Crystal, Case, Functional, Remark, Initial-state part of the In 3d5/2 shift (relative to the substrate's own line) [eV]
hydroxylated (111) surface of bixbyite-type In₂O₃ with a bridging OH coverage of 3.4 nm⁻², "surface In atom (bonded to 5 O; 1.5 Å below the adsorbate-free surface's top heavy atom) beside the adsorbed product of the step O-H* + Hf(NMe2)4 → O-Hf(NMe2)3* + HNMe2, 0.56 nm⁻² coverage", r2SCAN ΔSCF on r2SCAN+rVV10 geometries, "its lab check passed, but had no case like this; the product may have lower forms", 0.46